Calculated properties

Task: estimate the LAK with a full core hole on r2SCAN geometries result for an O atom (neighbours In at 2.14 Å (which has 5 O), In at 2.15 Å (5 O), In at 2.17 Å (7 O), In at 2.18 Å (6 O)) in a-InGaZnO (In:Ga:Zn = 10:1:1) (no defects, quench no. 6, restructured to lower energy, spectral broadening 1 eV, energy calibration based on the experimental peak position of ZnO) (remark: not checked against measurements; a learned potential made the glass).
Answer: peak cross-section of the O K-edge absorption (1st of 2 peaks) 1.33 Mb and peak cross-section of the O K-edge absorption (2nd of 2 peaks) 0.67 Mb